Computed values

Calculations on the surface reaction cyclo[C(CHC)CCHCHCH](ads) → cyclo[C(CHC)CCCHCH](ads) + H(ads) on Ru(0001) with harmonic transition-state theory on rev-vdW-DF2 (remark: this method missed its lab check on barriers) yield a log₁₀ of the forward rate constant kf (s⁻¹) at 200 °C of 6.9, a log₁₀ of the forward rate constant kf (s⁻¹) at 300 °C of 7.9, a log₁₀ of the forward rate constant kf (s⁻¹) at 400 °C of 8.7 and a lg(k_rev/s⁻¹) at 300 °C, site-normalised, unit coverages of 7.9.
Calculations on the gas-phase dissociative electron attachment e⁻ + SnEt3Cl → SnEt3⁻ + Cl with ωB97M-V//ωB97X-D3(BJ) (remark: not checked against measurements) yield a thermodynamic energy threshold E_thr at 0 K of 2.69 eV.
Calculations on a Ga atom (bonded to 4 O; 3.14 Å from the defect) at an O vacancy holding one H (charge +1; as H on metal; the missing O was bonded to 2 In and 2 Zn; nearest metals Zn at 1.8 Å, In at 2.2 Å, Zn at 2.6 Å, In at 3.1 Å and Ga at 3.1 Å) in amorphous In-Ga-Zn-O (In:Ga:Zn = 3:1:1) with HSE06 on r2SCAN geometries (remark: such values missed their lab check; a learned potential made the glass) yield a NQCC C_Q for Ga-71 of 9.4 MHz.
Calculations on the etch step *Al + *H → AlH(g) (the Al is an adatom, and takes H from the terrace) on Al(111) with 0.9 H/nm² on the terrace (lateral cell area of 1.10 nm²) with transition-state theory on RPBE//r2SCAN+rVV10 (remark: not checked against measurements; the products lie above the transition state; the saddle may be that of another motion) yield a log10 k for crossing the barrier at 25 °C (k in s⁻¹) of 11.8.
Calculations on the elementary step *H2O + *O → 2 *OH over W(110) with rev-vdW-DF2 (remark: this method missed its lab check; a lower minimum lies just before the saddle) yield an activation barrier with respect to the separately adsorbed reactants of 0.37 eV.
With B2GP-PLYP-D3(BJ)//ωB97X-D3(BJ), we obtain for the gas-phase dissociative electron attachment e⁻ + HfF2(NMe2) → HfF(NMe2) + F⁻ (remark: not checked against measurements) a thermodynamic energy threshold E_thr at 0 K of 3.39 eV.
Calculations on a Mo atom (in Cl3MoO; bonded to O and 3 Cl, and to 3 Mo of the surface) of the adsorbed product of the step MoOCl4 → MoOCl3* + Cl* on adsorbate-free Mo (110) facet (at a coverage of 0.89/nm²) with r2SCAN+rVV10 (remark: the product may have lower forms) yield a d(Mo–O) of 1.69 angstrom, a d_min(Mo–Cl) of 2.54 angstrom, a maximum Mo–Cl bond length of 2.57 angstrom, a shortest bond length Mo-Mo (to the surface) of 2.67 Å, a longest bond length Mo-Mo (to the surface) of 2.86 Å and a height h above the top non-H atom of the adsorbate-free slab of 2.3 angstrom.
With RPBE on r2SCAN+rVV10 geometries, we obtain for one V atom on defect-free freestanding single-layer 1T-ZrS2 (remark: the same calculation in r2SCAN+rVV10 missed its lab check; may not be converged) a binding strength at the deepest site, measured from the isolated atom (positive if bound) of 3.67 eV and a transition-state energy for penetration relative to the free atom of -1.51 eV.